DFT results

The (010) surface of WMo2 (Fmmm) (8.9 Å film) was studied in PBE, where its electronic density of states near the Fermi level (within about 0.2 eV) equals 0.910 states/eV per atom.
Within PBEsol, 1T-PtSe2 (P-3m1) is found to have an electronic density of states near the Fermi level (within about 0.2 eV) of 0.243 states/eV per atom.